Crystal & Theory & Remark & Result \\
\hline
Σ65 (970)[001] symmetric tilt grain boundary in bcc Mo & r2SCAN & this method missed its lab check & grain boundary formation energy 1.53 J m⁻²; V$_{exc}$ per unit area 0.15 Å \\
asymmetric 35.4° grain boundary (1 -4 1)/(-11 -4 5) (Σ27) in fcc Rh & r2SCAN & not checked against measurements & grain boundary formation energy 1.65 J m⁻² \\
Σ83 (735)[11-2] symmetric tilt grain boundary in fluorite NiSi2 & r2SCAN & not checked against measurements & grain boundary formation energy 0.989 J m⁻²; V$_{exc}$ per unit area 0.27 Å \\
111° asymmetrical (1 0 1)/(-5 -3 1) grain boundary of NiSi (MnP structure) & r2SCAN & not checked against measurements & grain boundary formation energy 1.12 J m⁻² \\
asymmetric tilt boundary between (-1 1 11) and (-7 7 5) planes of two fcc Cu grains rotated by 55.9° about [110] & PBEsol & not checked against measurements; a lower structure may exist; sensitive to the k-points & grain boundary formation energy 0.59 J m⁻² \\
twin boundary on the (31-42) plane of hcp Re & r2SCAN & this method missed its lab check & grain boundary formation energy 1.71 J m⁻²; V$_{exc}$ per unit area 0.25 Å \\
the Σ89 (13 3 0)[001] symmetric tilt grain boundary in bcc W & RPBE & the same calculation in r2SCAN missed its lab check & σ$_{GB}$ (grain boundary energy) 2.385 J m⁻² \\
asymmetric 10.9° tilt grain boundary about [0001], (1 -2 1 0)/(1 -3 2 0) in hcp Ru & RPBE & not checked against measurements; a lower structure may exist & grain boundary formation energy 1.41 J m⁻² \\
Σ19 (331)[1-10] symmetric tilt grain boundary in rock-salt TiN & RPBE & not checked against measurements & σ$_{GB}$ (grain boundary energy) 1.956 J m⁻² \\
(203)[010] symmetric tilt grain boundary in MoSi$_{2}$ with the C11b structure & PBEsol & not checked against measurements & σ$_{GB}$ (grain boundary energy) 2.138 J m⁻² \\
the Σ11 (113)[1-10] symmetric tilt grain boundary in fcc Ir & RPBE & the same calculation in r2SCAN missed its lab check & σ$_{GB}$ (grain boundary energy) 0.558 J m⁻² \\
the asymmetric 48.6° grain boundary (2 -5 0)/(-14 -1 8) (Σ87) in CsCl-type NiAl & PBEsol & not checked against measurements & grain boundary formation energy 1.33 J m⁻² \\